Formula, Space group, Case, Functional, Remark, Result
triclinic Sb₄Se₃Te₃, "P1̄, #2", "neutral Se_Te center (6-fold site), pure-element reservoirs, 30-atom supercell", DFT-LDA, -, formation enthalpy -0.28 eV
orthorhombic BaSrZrTiO₆, "Pmm2, #25", -, MACE-MPA-0+D3(BJ) (machine-learned potential), doubtful: the cell and its end members may not have kept one structure, formation energy referenced to the P4mm phases of Ba₂ZrTiO₆ and Sr₂ZrTiO₆ 3.661 meV per atom
cubic TaNiSi, "F4̄3m, #216", "(110) face, 6.0-Å-thick slab", PET-OMat-S (machine-learned potential), -, surface energy 1.84 J/m^2
tetragonal GaAl₂As₃, "I4̄m2, #119", "(100) face, 10.0-Å-thick slab", DFT (PBE), -, calculated VBM–CBM gap 0.75 eV